Calculated properties

Pd2CuSn in Fm-3m was studied in r2SCAN meta-GGA, where its electrons per atom (filled shells, Sn 5p) equals 2.8 and its band centre from the Fermi level (filled shells, Sn 5p) equals -4.08 eV.
Sc4Pd2CuGa in R-3m was studied in r2SCAN meta-GGA, where its electrons per atom (filled shells, Sc 3d) equals 1.8, its band centre from the Fermi level (filled shells, Sc 3d) equals -2.17 eV, its electrons per atom (filled shells, Pd 4d) equals 9.3, its band centre from the Fermi level (filled shells, Pd 4d) equals -3.69 eV, its electrons per atom (filled shells, Cu 3d) equals 9.7 and its band centre from the Fermi level (filled shells, Cu 3d) equals -3.36 eV.
Tl2CeU2Se6 in C2/m was studied in r²SCAN+rVV10, where its calculated band gap equals 0.00 eV.
Within r2SCAN meta-GGA, Y6IrS5 in C2/m is found to have a permittivity at 633 nm (ε1) of -0.62 and a permittivity at 633 nm (ε2) of 9.5.
CrPd5Sb in P4/mmm was studied in r²SCAN + SOC, where its magnetic anisotropy constant equals -0.16 MJ/m³ and its magnetic anisotropy energy equals -0.12 meV per magnetic atom.
CaCePa2O8 in I-4m2 was studied in r²SCAN shifted to the HSE06 gap, where its refractive index at long wavelengths equals 2.23, its electronic permittivity equals 4.98, its refractive index at 589 nm equals 2.31, its birefringence at long wavelengths equals 0.000, its birefringence at 589 nm equals 0.003 and its Abbe number equals 20.
Y2Co3Ru3B4 in P2/m was studied in r2SCAN meta-GGA (remark: metallic, and in good metals electrons carry most of the heat), where its bulk over shear modulus equals 1.80, its longitudinal sound speed equals 6.74 km/s, its transverse sound speed equals 3.81 km/s, its mean sound speed equals 4.24 km/s, its Debye temperature equals 551 K and its minimum lattice thermal conductivity equals 1.5 W/(m K).
YFeTeO6 in P-31c was studied in r²SCAN+U, where its gap slope with pressure equals 3.1 meV/GPa, its calculated gap slope with log volume equals -0.47 eV, its calculated least direct gap slope with log volume equals -0.47 eV, its log moment slope with log volume equals 0.02 and its hydrostatic bulk modulus equals 152 GPa.
AgBiIn4Se8 in R3m was studied in r²SCAN+rVV10, where its colour CIELAB (L*) equals 64, its colour CIELAB (a*) equals 0.00, its colour CIELAB (b*) equals -2 and its colour CIELAB (C*) equals 2.
Within r²SCAN+rVV10, Ba2Rh3PdBi4 in P-4m2 is found to have a states at the Fermi level of 0.63 per eV per atom.
HfPtSi in F-43m was studied in r2SCAN meta-GGA, where its energy above hull equals 54 meV/atom, its cohesive energy equals 6.68 eV/atom, its density equals 11.92 g/cm³ and its formation energy with spin-orbit coupling equals -1.116 eV/atom.
Within r²SCAN+rVV10 shifted to the HSE06 gap, CsLaSnI6 in P312 is found to have an onset of direct absorption at 1 per μm of 3.44 eV, a calculated onset above band gap of 0.01 eV, an onset of direct absorption at 10 per μm of 3.58 eV, a direct absorption at 589 nm of 0.00 per μm and an efficiency of an ideal solar cell 0.5 μm thick by direct absorption of 1.5 %.
C7H6ClFO3S in P21/c was studied in r²SCAN+rVV10, where its electrons per atom (filled shells, C 2p) equals 2.8, its band centre from the valence band top (filled shells, C 2p) equals -4.78 eV, its electrons per atom (filled shells, H 1s) equals 0.6, its band centre from the valence band top (filled shells, H 1s) equals -5.56 eV, its electrons per atom (filled shells, O 2p) equals 4.7 and its band centre from the valence band top (filled shells, O 2p) equals -3.78 eV.
Within r²SCAN + SOC, Cs2LiGaF6 in P-3m1 is found to have a valence spin splitting of 0.00 meV, a valence spin splitting coefficient α of 0.00 eV Å, a conduction spin splitting of 0.00 meV and a conduction spin splitting coefficient α of 0.00 eV Å.
Within r2SCAN meta-GGA, Mg2AuZn in Fm-3m is found to have an electrons per atom (filled shells, Au 5d) of 9.8, a band centre from the Fermi level (filled shells, Au 5d) of -5.25 eV, an electrons per atom (filled shells, Zn 3d) of 10 and a band centre from the Fermi level (filled shells, Zn 3d) of -7.84 eV.
Within r²SCAN+rVV10, SrCd2Br6 in C2/m is found to have a nearest neighbours (Cd–Br) of 2.54 Å and a nearest neighbours (Sr–Br) of 3.03 Å.
C13H5F5O2 in P2_1 was studied in r²SCAN+rVV10, where its shear modulus equals 6.0 GPa, its Young's modulus equals 15.6 GPa, its Poisson ratio equals 0.30, its density equals 1.83 g/cm³, its hydrostatic bulk modulus equals 12.8 GPa and its universal anisotropy index equals 1.9.
Within r2SCAN meta-GGA, Hf3Pd2Cu2As4 in Pm is found to have a states at the Fermi level of 0.37 per eV per atom.
Rb3Eu(PO4)2 in P-3m1 was studied in r2SCAN meta-GGA, where its mean Bader basin volume (Rb) equals 25.3 Å³, its mean Bader basin volume (Eu) equals 15.3 Å³, its mean Bader basin volume (P) equals 2.8 Å³ and its mean Bader basin volume (O) equals 17.0 Å³.
NpI2Cl3 in Imm2 was studied in r²SCAN+rVV10 shifted to the HSE06 gap, where its refractive index at 589 nm (along a) equals 1.76, its refractive index at 589 nm (along b) equals 3.01 and its refractive index at 589 nm (along c) equals 2.53.
Within r2SCAN meta-GGA, La3Pt4Sb4 in Immm is found to have a volume of 24.7 Å³/atom.
CmNi2Pt3 in P6/mmm was studied in r2SCAN meta-GGA, where its colour CIELAB (L*) equals 82, its colour CIELAB (a*) equals 1, its colour CIELAB (b*) equals 2 and its colour CIELAB (C*) equals 2.
RbNa2As in Pmmn was studied in r²SCAN+rVV10, where its distance to the next valence band equals 0.00 eV.
The 121Sb Mössbauer spectrum of Sb(HF2)F4 in C2/m was studied in r²SCAN+rVV10, where its isomer shift against InSb (Sb) equals 9.38 mm/s, its quadrupole coupling (Sb) equals -11.81 mm/s, its field gradient Vzz (Sb) equals 26.9 ×10²¹ V/m² and its field gradient's asymmetry (Sb) equals 0.05.
diphosphorus trisulfide in Pmn2_1 was studied in r²SCAN+rVV10, where its electron mass (along c) equals 0.95 m_e, its electron mass (along a) equals 1.7 m_e and its electron mass (along b) equals 2.3 m_e.
Within r²SCAN+rVV10, C12H12NaO12Tb in C2221 is found to have an electron effective mass of 3.50 m_e.
Ca2Pd5Cu5 in Pmmm was studied in r2SCAN meta-GGA, where its volume equals 16.2 Å³/atom.
Within r2SCAN meta-GGA, YAu2ZnAl2 in P-3m1 is found to have a colour CIELAB (L*) of 79, a colour CIELAB (a*) of 6, a colour CIELAB (b*) of 4 and a colour CIELAB (C*) of 7.
Within r²SCAN+rVV10, La4IrS3 in I4/mmm is found to have a wavelength (dip in reflectance) of 520 nm and a reflectance (dip in reflectance) of 23 %.
Within r2SCAN meta-GGA, Sc2PtSi in Amm2 is found to have a mean Bader charge (Sc) of 1.62 e, a mean Bader charge (Pt) of -2.02 e and a mean Bader charge (Si) of -1.21 e.
Within r2SCAN meta-GGA, CoPd2S4 in Imma is found to have a bulk modulus of 120 GPa.
Within r2SCAN meta-GGA, LaYPtCu in Amm2 is found to have a permittivity at 633 nm (ε1) of -2.9 and a permittivity at 633 nm (ε2) of 10.